DFT results

compound; space group; case; method; remark; result; measured
rutile SnO2; No. 136; N incorporated on the O sublattice, neutral defect, S = 1/2, concentration 1 × 10²⁰ cm⁻³, directionally averaged; HSE06 (partly with r2SCAN force constants) + T-matrix and Boltzmann transport; "the same calculation in r2SCAN missed its lab check; leaves out scattering by the defect's spin or reorientation"; "κL (300 K, defect mass perturbation only) 47.7 W/(m·K); lattice thermal conductivity at room temperature with defect scattering from force-constant changes only 46.4 W/(m·K)"; -
sapphire (Al2O3); -; -; HSE06 (partly with r2SCAN force constants) + Boltzmann transport (3- and 4-phonon and isotope scattering); not checked against measurements; "κ_lat perpendicular to c at room temperature 36.8 W/(m·K); lattice thermal conductivity along the c axis at room temperature 38.5 W/(m·K)"; thermal conductivity = 0.4 W/(cm K) (sapphire, single crystal, along c, 300 K)
zinc-blende BP; No. 216; Cl incorporated on the P sublattice, +2 charge state, 1 × 10²⁰ defects per cm³, excluding phonon scattering by free carriers; HSE06 (partly with r2SCAN force constants) + T-matrix and Boltzmann transport; "the same calculation in r2SCAN missed its lab check on dopants that give free carriers; from a small supercell, whose images affect the defect strongly"; "κL (300 K, defect mass perturbation only) 515 W/(m·K); lattice thermal conductivity at room temperature with defect scattering from force-constant changes only 193 W/(m·K)"; -
cubic AlP; -; C incorporated on the Al sublattice, +1 charge state, 1 × 10²⁰ defects per cm³, excluding phonon scattering by free carriers; r2SCAN + T-matrix and Boltzmann transport; this method missed its lab check on dopants that give free carriers; κL (300 K, defect mass perturbation only) 92.2 W/(m·K); -